{"compound": "4H-SiC", "system": "scandium-for-carbon substitution, 4H polytype, Sc on the hexagonal C site and relaxed off it, resembling an interstitial next to a vacancy, q = +3, 2 unpaired electrons, carrier scattering excluded, 1e20 defects/cm³, averaged over directions", "method": "r2SCAN + T-matrix and Boltzmann transport", "remark": "this method missed its lab check on dopants that give free carriers; leaves out scattering by the defect's spin or reorientation", "lattice thermal conductivity at 300 K with defect scattering from the mass difference only [W/(m K)]": 276}
{"compound": "ZnInGaO4", "space_group": "R3m", "system": "B on In's site, ordered model, neutral, B relaxed off the site, like an interstitial beside a vacancy, 1e20 defects/cm³", "method": "PBEsol (partly with r2SCAN force constants) + T-matrix and Boltzmann transport", "remark": "the same calculation in r2SCAN missed its lab check; the real, disordered material conducts heat much less well", "κph(300 K) along c [W/(m K)]": 12.9}
{"compound": "wurtzite ZnO", "space_group": "P63mc", "system": "Co on Zn's site, charge +1, 4 unpaired electrons, no free-carrier scattering, 1e20 defects/cm³, averaged over directions", "method": "r2SCAN + T-matrix and Boltzmann transport", "remark": "this method missed its lab check on dopants that give free carriers; the defect's scattering is probably a little low; leaves out scattering by the defect's spin or reorientation; the change in the bonds probably reaches beyond the atoms calculated", "lattice thermal conductivity κL at 300 K including only the force-constant perturbation of the defect [W/(m K)]": 43.6}
{"compound": "corundum-type Ga2O3", "system": "carbon-for-oxygen substitution, q = -1, S = 1/2, no electron-phonon scattering, defect density 1e20 cm⁻³, orientational average", "method": "PBEsol (partly with r2SCAN force constants) + T-matrix and Boltzmann transport", "remark": "the same calculation in r2SCAN missed its lab check on dopants that give free carriers; the defect's scattering is probably a little low; leaves out scattering by the defect's spin or reorientation; the change in the bonds probably reaches beyond the atoms calculated", "κ_lat at 300 K with boundary scattering (L = 20 nm) [W/(m K)]": 5.46, "κ_lat at 300 K with boundary scattering (L = 100 nm) [W/(m K)]": 8.32, "κ_lat at 300 K with boundary scattering (L = 1000 nm) [W/(m K)]": 12.2}
{"compound": "2H-AlN", "system": "zirconium-for-aluminum substitution, q = -1, 2 unpaired e⁻, directional avg., excl. free-carrier scattering", "method": "HSE06 (partly with r2SCAN force constants) + T-matrix and Boltzmann transport", "remark": "the same calculation in r2SCAN missed its lab check on dopants that give free carriers; the defect's scattering is probably a little low; leaves out scattering by the defect's spin or reorientation; from a small supercell, whose images affect the defect strongly", "phonon thermal conductivity at 300 K and a defect density of 1 × 10¹⁷ cm⁻³ [W/(m K)]": 338, "kL (300 K, defect conc. 1e18 cm⁻³) [W/(m K)]": 321, "300 K lattice thermal conductivity at a defect density of 1E19 cm-3 [W/(m K)]": 246, "κL at 300 K with 1 × 10²⁰ defects/cm³ [W/(m K)]": 115, "phonon thermal conductivity at 300 K and a defect density of 1 × 10²¹ cm⁻³ [W/(m K)]": 36.2}